DFT results

CoNi2Si6 [P-3m1, no. 164] | PBEsol | volume 12.7 Å3/atom
TiMo [Cmmm, no. 65], Ti_{Mo}^× defect, 32-atom host supercell, Ti-rich regime | PBEsol | defect formation enthalpy ΔH_f -0.02 eV
TiPbS2Se2 [P3m1, no. 156] | r2SCAN+rVV10 | DOS within ~0.4 eV of E_F 0.298 states/eV per atom
AlAs (aluminum arsenide), (110) surface, slab thickness = 8.0 Å | PBE+D3(BJ) | ionization potential 5.43 eV [measured: AlAs (F-43m): ionisation energy = 6 eV]
TiSe (titanium monoselenide) [P63/mmc, no. 194] | PBEsol | heat of formation -1.21 eV per atom [measured: TiSe (phase not stated): formation enthalpy = -222 kJ/mol (298.15 K, provisional value, uncertainty 42 kJ/mol, phase homogeneity range uncertain, calorimetry)]
RuIrCu6Al8 [Cmmm, no. 65] | MACE-MPA-0 (machine-learned potential) | VRH shear modulus G 55.68 GPa | VRH Young's modulus 148.1 GPa | ν_H 0.330
rock-salt terbium monoselenide, (110) surface, slab thickness = 4.1 Å | PBEsol | calculated band-gap energy 0.00 eV
WMoTe4 [Pm, no. 6], 2D slab, 1-layer | LDA (remark: doubtful: it includes the strain energy of another functional's geometry) | heat of formation -0.15 eV per atom
OsSbSe [P21/c, no. 14] | PBEsol | volume 19.8 Å3/atom
TiPdSi2 [P21/m], (010) surface, 5.3 Å film | PBEsol | DOS within ~0.2 eV of E_F 0.707 states/eV per atom
LuNi2B2C (lutetium nickel borocarbide) [I4/mmm, no. 139], (100) surface, slab thickness = 6.9 Å | PBEsol | DOS within ~0.2 eV of E_F 0.505 states/eV per atom
Rb2O (rubidium monoxide) [R-3m, no. 166], (11-20) surface, slab thickness = 10.7 Å | BLYP | ionization potential 2.05 eV
Hf2Zr3N5 [C2/m, no. 12] | PBEsol | a 10.66 angstrom | b lattice parameter 3.197 angstrom | unit-cell edge length c 7.855 angstrom | crystal density 9.995 g/cm³ | average distance from each atom to its closest neighbor 2.247 angstrom | lattice angle β of the conventional cell 119.6 deg
Ca2PtZn [Amm2, no. 38] | PET-OMat-S (machine-learned potential) | VRH shear modulus G 20.63 GPa | VRH Young's modulus 53.56 GPa | ν_H 0.298 | aggregate compressional wave velocity V_P 3.543 km/s | aggregate shear-wave velocity V_S 1.901 km/s | Debye characteristic temperature from elastic data 216.8 K
NiSiAs [F-43m, no. 216], (110) surface, slab thickness = 5.9 Å | LDA | surface energy 0.83 J m⁻²
In4TeSeS2 [Cm, no. 8], 2D slab, 3L | LDA (remark: doubtful) | ionization potential 5.25 eV
TaN [P63/mmc] | PBEsol | DOS within ~0.4 eV of E_F 0.245 states/eV per atom
BaSrO2 [R-3m], (11-20) surface, 7.6 Å film | PBE | average distance from each atom to its closest neighbor 2.404 angstrom | slab thickness d between the centres of the outermost atoms 5.880 angstrom | separation of the closest pair of atoms 2.364 angstrom
WMoSi4 [Cmme, no. 67], (110) surface, slab thickness = 3.9 Å | PBEsol | WF 5.01 eV
zinc-blende aluminum nitride | PBEsol+D3 | bulk modulus B_0 202 GPa [measured: AlN (P63mc): bulk modulus = 201 GPa]
PdSn, (100) slab, ~9 Å thick, outermost Sn replaced by Bi | PBE | DOS within ~0.2 eV of E_F 0.544 states/eV per atom
K10Au2As3P [P3m1, no. 156] | PBEsol (remark: doubtful) | harmonic average of the effective mass of holes over crystal directions 2.483 mₑ
MgFe2O4 (magnesium ferrite) [I41/amd, no. 141], Mg_{Fe}^× defect, 28-atom host supercell | vdW-DF-cx | total spin moment per cell 5.909 μ_B | max. atomic spin moment m_s 3.652 μ_B
Sn4S7Se [P1, no. 1], Va_{S}^× defect (site 3 of 7), 24-atom host supercell | HSE06@PBE | calculated largest spacing between adjacent energy levels near the Fermi level 1.152 eV | calculated HOMO-LUMO energy gap ΔE_HL 1.152 eV